r2SCAN gives Na2HfReO6 (space group I4/m, No. 87) a mean Bader atomic volume of sodium of 8.4 Å^3, a mean Bader atomic volume of hafnium of 9.9 Å^3, a mean Bader atomic volume of rhenium of 9.1 Å^3 and a mean Bader atomic volume of oxygen of 13.9 Å^3.